First-principles data

crystal, symmetry, case, theory, remark, result, experiment
InCuLi2, "Fm-3m, No. 225", -, PBE, -, C44 44.66 GPa; Hill-averaged Poisson ratio 0.296, -
Mo2Nb2CP3, "P3m1, No. 156", -, PET-MAD-S 1.6 (machine-learned potential), -, C44 168.7 GPa, -
Al4TeSe2S, P3m1, -, MACE-MPA-0+D3(BJ) (machine-learned potential), -, C44 10.28 GPa; Hill-averaged Poisson ratio 0.277, -
CuAg2Co, "R3m, No. 160", -, PET-OMat-S (machine-learned potential), -, "C44 28.39 GPa; Hill-averaged Poisson ratio 0.359; polycrystalline P-wave velocity 4.157 km/s; speed of sound (shear waves, polycrystal) 1.949 km/s; Debye temperature Θ_D from the average sound velocity 266.5 K", -
lithium zinc thiophosphate, "I-4, No. 82", 0.5 GPa, MACE-MPA-0+D3(BJ) (machine-learned potential), -, "C44 24.34 GPa; Hill-averaged Poisson ratio 0.338; polycrystalline P-wave velocity 4.809 km/s; speed of sound (shear waves, polycrystal) 2.381 km/s; Debye temperature Θ_D from the average sound velocity 293.0 K", -
PdCo3Fe4, "P4/mmm, No. 123", -, PET-OMat-S (machine-learned potential), -, C44 108.2 GPa, -
Al3PAs2, "I-4m2, No. 119", using the Ga3PAs2 cell parameters, GFN1-xTB (tight binding), -, "C44 31.72 GPa; Hill-averaged Poisson ratio 0.234; polycrystalline P-wave velocity 4.971 km/s; speed of sound (shear waves, polycrystal) 2.929 km/s; Debye temperature Θ_D from the average sound velocity 337.5 K", -
InSbS2, R-3m, -, PET-OMAD-S (machine-learned potential), -, "C44 30.87 GPa; Hill-averaged Poisson ratio 0.347; polycrystalline P-wave velocity 3.735 km/s; speed of sound (shear waves, polycrystal) 1.808 km/s; Debye temperature Θ_D from the average sound velocity 210.8 K", -
rock-salt barium monoxide, -, -, PBE+D3, -, C44 34.93 GPa, C44 = 34 GPa (NaCl structure)
GaIn2AsSb2, "P3m1, No. 156", -, r2SCAN+D4, doubtful, "C44 24.86 GPa; Hill-averaged Poisson ratio 0.291; empirically estimated Vickers hardness 3.808 GPa; polycrystalline P-wave velocity 3.906 km/s; speed of sound (shear waves, polycrystal) 2.121 km/s; Debye temperature Θ_D from the average sound velocity 225.5 K", -
Ge9Si, I-4m2, -, GFN1-xTB (tight binding), -, C44 40.55 GPa, -
AlGaSb2, "P-4m2, No. 115", -, MACE-MPA-0+D3(BJ) (machine-learned potential), -, "C44 36.42 GPa; Hill-averaged Poisson ratio 0.304; empirically estimated Vickers hardness 3.946 GPa; polycrystalline P-wave velocity 4.354 km/s; speed of sound (shear waves, polycrystal) 2.308 km/s; Debye temperature Θ_D from the average sound velocity 250.6 K", "Al0.5Ga0.5Sb (alloy, F-43m): Knoop hardness = 3.29 GPa (polycrystal)"
ScZnAlO4, R3m, -, rigid-ion Morse (force field), -, C44 78.00 GPa, -
Ti3C2Ta, "P6_3/mmc, No. 194", -, PET-OMat-S (machine-learned potential), -, "C44 33.97 GPa; Hill-averaged Poisson ratio 0.349; polycrystalline P-wave velocity 5.774 km/s; speed of sound (shear waves, polycrystal) 2.784 km/s; Debye temperature Θ_D from the average sound velocity 395.9 K", -
Sc3In2N5, I4/mmm, -, PET-OMat-S (machine-learned potential), -, "C44 127.6 GPa; Hill-averaged Poisson ratio 0.236; polycrystalline P-wave velocity 7.501 km/s; speed of sound (shear waves, polycrystal) 4.411 km/s; Debye temperature Θ_D from the average sound velocity 633.1 K", -
akimotoite (MgSiO3), R-3, -, MACE-MPA-0 (machine-learned potential), -, C44 93.55 GPa, "C44 = 106 GPa (ilmenite structure, 298 K)"